Computed values

HSE06 predicts that Pt on Si's site in beta-Si3N4 [P63/m] (charge -1, spin 1/2, about C1 symmetry, nucleus: Si with 4 N at 1.66 to 1.75 Å, 3.18 Å from the atom with the most spin, mean of 2 alike) has a net unpaired spin inside the atomic Voronoi polyhedron of 0.009 electrons, an integrated s spin density inside the atomic PAW sphere of -0.001 electrons and an atomic d spin population ρd (PAW sphere) of 0.006 electrons. DD-PBE0 on HSE06 geometries predicts that Al on Si's site next to Zn on Si's site in diamond cubic Si [Fd-3m] (charge 0, spin 1/2, about Cs symmetry, nucleus: Si with 1 Zn at 2.32 Å and 3 Si at 2.33 to 2.36 Å, 4.06 Å from the atom with the most spin) (remark: the cell is far too small for this state) has a net unpaired spin inside the atomic Voronoi polyhedron of 0.004 electrons. DD-PBE0 on HSE06 geometries gives the V_Si defect in zinc-blende SiGe [F-43m] (an ordered alloy, charge +1, spin 1/2, about C3v symmetry, nucleus: Ge with 3 Si at 2.41 Å, with the most spin) (remark: sensitive to the k-mesh) a net unpaired spin inside the atomic Voronoi polyhedron of 0.365 electrons. PBEsol on HSE06 geometries gives the H_i–H_i center in alpha-quartz silicon dioxide (charge -1, spin 1/2, about C2 symmetry, nucleus: Si with 2 H at 1.63 Å and 4 O at 1.68 to 1.73 Å, 1.63 Å from the atom with the most spin) (remark: this charge is never the stable one) a net unpaired spin inside the atomic Voronoi polyhedron of 0.053 electrons. DD-PBE0 on HSE06 geometries gives Sn on Al's site in α-Al2O3 [R-3c] (charge 0, spin 1/2, about C3 symmetry, nucleus: Sn with 6 O at 2.07 to 2.21 Å, part of the defect and with the most spin) (remark: this charge is never the stable one) a net unpaired spin inside the atomic Voronoi polyhedron of 0.408 electrons. DD-PBE0 on HSE06 geometries predicts that a vacancy of C in 3C-SiC [F-43m] (3C polytype, charge +1, spin 1/2, about Cs symmetry, nucleus: Si with 4 C at 1.88 to 1.89 Å, 3.03 Å from the atom with the most spin, mean of 4 alike) has a net unpaired spin inside the atomic Voronoi polyhedron of 0.009 electrons. r²SCAN on HSE06 geometries gives the V_O–C_O center in baddeleyite (zirconium oxide) (charge -1, spin 1/2, on the O site with 4 Zr at a mean 2.21 Å and the O site with 3 Zr at a mean 2.09 Å, about C1 symmetry, nucleus: Zr with 5 O at 2.07 to 2.32 Å and 1 C at 2.10 Å, 3.47 Å from the atom with the most spin) a net unpaired spin inside the atomic Voronoi polyhedron of 0.162 electrons. HSE06 predicts that the Ru_Hf defect in baddeleyite-type hafnium dioxide (charge -1, spin 1/2, about C1 symmetry, nucleus: Hf with 7 O at 2.04 to 2.24 Å, 3.15 Å from the atom with the most spin) has a net unpaired spin inside the atomic Voronoi polyhedron of 0.001 electrons.